| Compound | Symmetry | Theory | Result |
|---|---|---|---|
| CsRbF2 | P4/mmm | PBEsol | mean electronic relative permittivity 2.290; long-wavelength refractive index (mean over directions) 1.513; birefringence (extraordinary less ordinary index) -0.002 |
| KLiNb2O6 | C2 | PBEsol | mean electronic relative permittivity 4.054; long-wavelength refractive index (mean over directions) 2.013 |